monoclinic GaPt3Rh2 in C2/m, No. 12 | DFT (r2SCAN) | volumetric mass density 16.32 g/cm³ | signed distance to the hull of all other phases (positive above) 88 meV atom⁻¹ | cohesive energy 5.36 eV per atom | total density of states (TDOS) at EF 0.90 per eV per atom
hexagonal AcNi2 in P6/mmm, No. 191 | DFT-PBE | volumetric mass density 9.12 g/cm³ | signed distance to the hull of all other phases (positive above) -42 meV atom⁻¹ | cohesive energy 4.67 eV per atom | total density of states (TDOS) at EF 1.28 per eV per atom
Tl2BrF in I4/mcm | r2SCAN+rVV10 | volumetric mass density 7.88 g/cm³ | signed distance to the hull of all other phases (positive above) 57 meV atom⁻¹ | cohesive energy 3.13 eV per atom
monoclinic Ba2CaO6 in C2/c, No. 15 | r2SCAN+rVV10 | volumetric mass density 5.05 g/cm³ | cohesive energy 4.79 eV per atom
K2Zn(SO3)2 in R-3m | DFT (r2SCAN) | volumetric mass density 2.34 g/cm³ | cohesive energy 3.94 eV per atom
tetragonal F5H4K in P4/nbm, No. 125 | r2SCAN+rVV10 | volumetric mass density 1.93 g/cm³ | signed distance to the hull of all other phases (positive above) -1 meV atom⁻¹ | cohesive energy 3.50 eV per atom; vs measured: F5H4K (scheelite type, I41/a): density 1.7 g/cm³ (single crystal, X-ray density, single-crystal X-ray diffraction)
tetragonal La2MoO6 in I-42m, No. 121 | r2SCAN+U | volumetric mass density 5.23 g/cm³ | signed distance to the hull of all other phases (positive above) 85 meV atom⁻¹
K4SnSe4 in Pnma | r2SCAN+rVV10 | volumetric mass density 3.21 g/cm³ | signed distance to the hull of all other phases (positive above) -34 meV atom⁻¹ | cohesive energy 3.20 eV per atom; vs measured: K4SnSe4 (orthorhombic): density 3.13 g/cm³ (single crystal, calculated from X-ray cell)